Calculated properties

Crystal; System; Theory; Remark; Result
HfO2(-111) (monoclinic, hydroxylated, 2.3 terminal OH nm⁻² + 2.3 bridging OH nm⁻²); "O atom (bonded to C and Si, and to Hf of the surface; one of 2 alike) of intact adsorbed SiPh(OMe)3, at a coverage of 0.76/nm²"; HSE06 ΔSCF on r2SCAN+rVV10 geometries; its lab check passed, but had no case like this; "BE(O 1s) relative to E_vac of the surface prior to adsorption (single-line experimental calibration) 537.60 eV; EB(O 1s) − EB(substrate O 1s) 2.41 eV"
pristine (-111) facet of m-ZrO2; "surface O atom (bonded to H and 2 Zr; 0.1 Å above the adsorbate-free surface's top heavy atom) beside reacted HBr (split into Br (on Zr) and H (on O)), at a coverage of 0.75/nm²"; PBEsol ΔSCF on r2SCAN+rVV10 geometries; "its lab check passed, but had no case like this; other products may be lower"; "BE(O 1s) relative to E_vac of the surface prior to adsorption (single-line experimental calibration) 536.68 eV; EB(O 1s) − EB(substrate O 1s) 1.34 eV"
(101) surface of α-cristobalite SiO2 with a single-silanol density of 4.9 nm⁻²; "surface O atom (bonded to H and Si, and to La of the adsorbate; 0.1 Å above the adsorbate-free surface's top heavy atom) beside intact adsorbed LaCp3, at a coverage of 0.61/nm²"; r2SCAN ΔSCF on r2SCAN+rVV10 geometries; its lab check passed, but had no case like this; "BE(O 1s) relative to E_vac of the surface prior to adsorption (single-line experimental calibration) 538.75 eV; EB(O 1s) − EB(substrate O 1s) 0.78 eV; initial-state contribution to the substrate-referenced oxygen 1s binding-energy shift 0.72 eV; final-state term of ΔEB(O 1s) relative to the substrate peak 0.06 eV"
Si(100)-(2×1), with one OH and one H on each dimer, and every OH on the same side of the row; "surface O atom (bonded to H and Si, and to B of the adsorbate; level with the adsorbate-free surface's top heavy atom) beside intact adsorbed BH3, coverage 0.85 per nm²"; PBEsol ΔSCF on r2SCAN+rVV10 geometries; its lab check passed, but had no case like this; BE(O 1s) relative to E_vac of the surface prior to adsorption (single-line experimental calibration) 537.99 eV
pristine rutile SnO2(110); "surface O atom (bonded to 3 Sn; 1.3 Å below the surface's top heavy atom; one of 12 alike)"; HSE06 ΔSCF on r2SCAN+rVV10 geometries; its lab check passed, but had no case like this; "vacuum-referenced O 1s core-level binding energy calibrated against one experimental peak 537.50 eV; EB(O 1s) − EB(substrate O 1s) 0.50 eV"
H_fcc/Ru(0001) at θ_H = 1; "O atom (in HO2; bonded to H and O, and to Ru of the surface) of reacted O2 (turned into HO2 (with H from the slab, on Ru)), at a coverage of 0.99/nm²"; r2SCAN ΔSCF on r2SCAN+rVV10 geometries; other products may be lower; O 1s core-level binding energy relative to EF (calibrated against one experimental peak) 532.22 eV
hydroxylated α-Al2O3(0001) (15.3 bridging OH/nm²); "surface O atom (bonded to H and 2 Al, and to Zr of the adsorbate; donating an H bond to O; 0.1 Å above the adsorbate-free surface's top heavy atom; one of 2 alike) beside the adsorbed product of the step O-H* + Zr(NMe2)4 → O-Zr(NMe2)3* + HNMe2, at a coverage of 0.73/nm²"; PBEsol ΔSCF on r2SCAN+rVV10 geometries; "its lab check passed, but had no case like this; the product may have lower forms"; "BE(O 1s) relative to E_vac of the surface prior to adsorption (single-line experimental calibration) 535.74 eV; EB(O 1s) − EB(substrate O 1s) 1.40 eV"
bare RuAl(110) surface; O atom (bonded to C and Si, and to Ru of the surface) of intact adsorbed Si(OEt)4, at a coverage of 1.00/nm²; r2SCAN ΔSCF on r2SCAN+rVV10 geometries; "its lab check passed, but had no case like this; at best metastable, as a reacted form is lower"; O 1s core-level binding energy relative to EF (calibrated against one experimental peak) 531.93 eV
CoSi2(111) (bare, Si-Co-Si termination); "O atom (in C5O5W; bonded to C; one of 5 alike) of reacted W(CO)6 (split into C5O5W (on Co and Si) and CO (on Co)), at a coverage of 0.91/nm²"; PBEsol ΔSCF on r2SCAN+rVV10 geometries; "its lab check passed, but had no case like this; other products may be lower; a charge-transfer final state, so the main line may lie higher"; O 1s core-level binding energy relative to EF (calibrated against one experimental peak) 532.47 eV
bare TiN(100) surface; O atom (bonded to Ti of the surface) of the adsorbed product of the step RuO4 → RuO3* + O*, at a coverage of 0.86/nm²; RPBE ΔSCF on r2SCAN+rVV10 geometries; "its lab check passed, but had no case like this; may be in another magnetic state; the product may have lower forms"; O 1s core-level binding energy relative to EF (calibrated against one experimental peak) 528.78 eV
Mo(110) surface with a 1/2 ML (2×1) oxygen overlayer in threefold sites; "O atom (bonded to H and C; donating an H bond to O) of intact adsorbed CF3COOH, at a coverage of 0.89/nm²"; RPBE ΔSCF on r2SCAN+rVV10 geometries; "its lab check passed, but had no case like this; at best metastable, as a reacted form is lower"; O 1s core-level binding energy relative to EF (calibrated against one experimental peak) 533.05 eV
bare (010) surface of NiSi (space group Pnma, b < a and b < c); "O atom (bonded to C, and to Si of the surface; O-C 1.36 Å, O-surface Si 1.71 Å) of intact adsorbed Mo(CO)6, at a coverage of 0.89/nm²"; RPBE ΔSCF on r2SCAN+rVV10 geometries; "its lab check passed, but had no case like this; the thin slab distorts; the surface is metastable, as it has a lower form; at best metastable, as a reacted form is lower; a bond of the surface opens"; O 1s core-level binding energy relative to EF (calibrated against one experimental peak) 531.40 eV
uncovered (110) face of tungsten; "O atom (in Cl2MoO; bonded to Mo, and to W of the surface) of the adsorbed product of the step MoO2Cl2 → MoOCl2* + O*, at a coverage of 0.88/nm²"; RPBE ΔSCF on r2SCAN+rVV10 geometries; "its lab check passed, but had no case like this; the product may have lower forms"; O 1s core-level binding energy relative to EF (calibrated against one experimental peak) 530.06 eV
uncovered (111) face of iridium; "O atom (in C4O4W; bonded to C; O-C 1.15 Å; one of 3 alike) of reacted W(CO)6 (split into C4O4W (on Ir) and 2 × CO (on Ir)), at a coverage of 0.98/nm²"; r2SCAN ΔSCF on r2SCAN+rVV10 geometries; "its lab check passed, but had no case like this; other products may be lower"; O 1s core-level binding energy relative to EF (calibrated against one experimental peak) 531.71 eV
TiN(001)/a-HfO2/TiN(001) stack with 5.2 extra O atoms per nm²; "added O atom (bonded to 1 Ti at 1.80 Å and 2 Hf at 2.17 to 2.24 Å; 1.8 Å into the amorphous HfO2 from the electrode's outer plane) at interstitial O (1.8 Å into the amorphous HfO2 from the electrode's outer plane) in a stack"; PBEsol ΔSCF on r2SCAN geometries; "atoms' shifts narrowly missed their lab check; one small model of the interface; the stack has a lower, rebuilt form; includes a wider rearrangement of the stack; atoms move off their sites; the oxide's binding energies are probably too high"; O 1s core-level binding energy referenced to EF and calibrated against one experimental peak 529.93 eV
O-enriched TiN(001)/monoclinic ZrO2(010)/TiN(001) heterostructure (O excess of 5.5 nm⁻²); "O atom (bonded to 1 Ti at 1.93 Å and 2 Zr at 2.04 to 2.17 Å; 1.9 Å into the monoclinic ZrO2(010) from the electrode's outer plane) in a stack"; PBEsol ΔSCF on r2SCAN geometries; "atoms' shifts narrowly missed their lab check; one small model of the interface; the oxide's binding energies are probably too high"; O 1s core-level binding energy referenced to EF and calibrated against one experimental peak 530.19 eV